DFT results

Calculations on Al- and Ta-codoped o-ZrO₂ (Pca2₁), Al at 6.25% and Ta at 6.25% of the cation sublattice (stress-free, one Zr₂₈Al₂Ta₂O₆₄ SQS, most favourable unconstrained ferroelectric reversal path identified in a cell of 32 f.u.) with DFT (PBEsol) (remark: not checked against measurements; the saddle is unconfirmed) yield a transition-state energy for polarization switching, relative to the initial polar state of 14.4 meV per formula unit. With DFT (r2SCAN), we obtain for Y-doped wurtzite AlN with Y on 16.7% of cation sites ((0001) layer biaxially strained by -1%, one Al₄₀Y₈N₄₈ quasirandom cell, no configurational averaging) (remark: not checked against measurements) an a of 3.196 Å and a cell parameter c of 5.124 Å. Calculations on atomic N adlayer on Pt(111) (supercell area of 1.29 nm²) with harmonic free energies on optB88-vdW//rev-vdW-DF2 (remark: rough, and ignores reactions) yield a θeq(200 °C, 10 Pa N₂) of 0.0 per nm², a θeq(300 °C, 10 Pa N₂) of 0.0 per nm² and a θeq(400 °C, 10 Pa N₂) of 0.0 per nm². With r²SCAN+rVV10, we obtain for a C atom (in C3H9Si; bonded to 3 H and Si; one of 3 alike) of the adsorbed product of the step SiMe3(NMe2) → SiMe3* + NMe2* on bare Ru(0001) surface (surface coverage 0.99 nm⁻²) (remark: the product may have lower forms) a minimum C–H bond length of 1.09 Å, a longest C–H bond length of 1.10 Å, a length of the C–Si bond of 1.89 Å and a height above the topmost non-hydrogen atom of the adsorbate-free surface of 3.2 Å. Calculations on the gas-phase ion-pair formation e⁻ + SiH3(OH) → SiH2(OH)⁺ + H⁻ + e⁻ with ωB97M-V//ωB97X-D3(BJ) (remark: not checked against measurements) yield a thermodynamic energy threshold E_thr at 0 K of 10.36 eV. With harmonic transition-state theory on RPBE//rev-vdW-DF2, we obtain for SiHCH₃* → CH₃* + SiH* on Si-terminated NiSi₂(111) a decadic logarithm of the forward rate coefficient in s⁻¹ at 200 °C of -1.5, a decadic logarithm of the forward rate coefficient in s⁻¹ at 300 °C of 0.9, a decadic logarithm of the forward rate coefficient in s⁻¹ at 400 °C of 2.7 and a common logarithm of the rate constant of the back reaction in s⁻¹ per site, at 300 °C and unit coverages of -0.7. With PBEsol ΔSCF on r²SCAN+rVV10 geometries, we obtain for an O atom (in C2F3O2; bonded to C; accepting an H bond from O) of the adsorbed product of the step OH* + CF3COOH → O2CCF3* + H2O on OH-terminated anatase TiO₂(001) (4.7 terminal OH nm⁻²) (surface coverage 0.78 nm⁻²) (remark: not checked against measurements; the real surface's full reconstruction is left out; the product may have lower forms) an O 1s core-level shift with respect to C-bound O in gaseous CF₃COOH of -1.87 eV. Calculations on the reaction CH3CH2CH3* → CH3CH2CH2* + H* on Mo(111) with non-spin-polarized r²SCAN+rVV10//rev-vdW-DF2 (remark: the same calculation in rev-vdW-DF2 missed its lab check; these minima needn't be the lowest) yield a forward barrier height from the neighbouring reactant-side minimum to the transition state of 0.562 eV and a reverse barrier from the local minimum just after the transition state of 0.468 eV. Calculations on the gas-phase reaction ZrCl3(OiPr) → ZrHCl3 + Me2CO with transition-state theory on ωB97M(2)//PBE0-D3(BJ) (remark: not checked against measurements; the saddle lies below the separated products; a structure keeps a stray imaginary mode) yield a log10 of the HPL rate constant k∞ in s⁻¹ at 200 °C of -10.8, a log10 of the HPL rate constant k∞ in s⁻¹ at 300 °C of -5.7 and a log10 of the HPL rate constant k∞ in s⁻¹ at 400 °C of -2.1. Calculations on the reaction [C3H7O]* + Mo(CO)6 → [C3H7O]Mo(CO)5* + CO at a full inhibitor layer of isopropanol (bound by iPrOH + OH* → C3H7O* + H2O; 3.6 per nm²), less one molecule per cell, on amorphous Al₂O₃ with 7.2 OH/nm² (at a gas pressure of 10 Pa, in a 1.11 nm² simulation cell) with transition-state theory on rev-vdW-DF2//r²SCAN+rVV10 (remark: not checked against measurements; one patch of a glass that a learned potential made; the slab has a lower form; with estimated vibrations) yield a log10 of the net rate per site in s⁻¹ at 150 °C, ignoring competing reactions of -11.7, a log10 of the net rate per site in s⁻¹ at 250 °C, ignoring competing reactions of -9.5 and a log10 of the net rate per site in s⁻¹ at 350 °C, ignoring competing reactions of -8.0. Calculations on Rh_Cu in Cu (Fm3̄m) with DFT (r2SCAN) yield a ΔV_rel, 216-site supercell of 3.1 Å³, a shortest defect–Cu distance of 2.56 Å and a Q_Bader(Rh), defect atom of -0.43 e. With DFT (r2SCAN), we obtain for Si_Al at the Σ5 (310)[001] STGB of CsCl-type RhAl (solute on the most highly compressed Al site, 0.84 nm² of boundary per solute atom) (remark: not checked against measurements) a segregation energy E_seg (zero: solute substituting in bulk RhAl, negative: bound) of -0.55 eV. With TASK on r²SCAN geometries, we obtain for 4H-SiC (P63mc) with N on 2.08% of the Si sites (1.0×10²¹ cm⁻³) (periodic array of neutral dopants, site beside 4 C (hexagonal), at the undoped r2SCAN lattice, site symmetry 3m, no spin-orbit coupling) (remark: not checked against measurements; another form is close in energy, and other methods may prefer it; other states lie between the host-like edges) a calculated change in the gap between the host-like VBM and CBM on doping of 0.060 eV. Calculations on a Zn atom (bonded to 4 O at 1.95 to 2.18 Å) in low-density amorphous InGaZnO₄ (5.24 g/cm³) (defect-free, melt-quenched sample 4) with HSE06 on r²SCAN geometries (remark: such values missed their lab check; a learned potential made the glass) yield an electric quadrupole interaction constant C_Q(⁶⁷Zn) of 25.2 MHz. Calculations on an O atom (neighbours Ga at 1.87 Å (which has 5 O), In at 2.09 Å (4 O), In at 2.19 Å (5 O); 1.52 Å from the defect) at an O vacancy (charge +2; the missing O was bonded to 2 In, 1 Ga and 1 Zn; nearest metals In at 2.1 Å, Zn at 2.4 Å, Ga at 2.4 Å, In at 2.7 Å and In at 3.5 Å) in amorphous indium gallium zinc oxide with an atomic ratio of In:Ga:Zn = 2:1:1 with LAK ΔSCF on r²SCAN geometries (remark: not checked against measurements; a learned potential made the glass; the structure isn't a minimum in HSE06; without the cell's charged background, about 0.2 eV higher per unit of positive charge) yield an O 1s BE shift vs. mean O BE of the defect-free film of 0.67 eV. Calculations on gaseous AlHPh (name: hydrido(phenyl)aluminium) with ωB97X-D3(BJ) yield a centre-to-ligand Al–H distance of 1.607 Å, a centre-to-ligand Al–C distance of 1.954 Å and a ∠C–Al–H of 116 deg.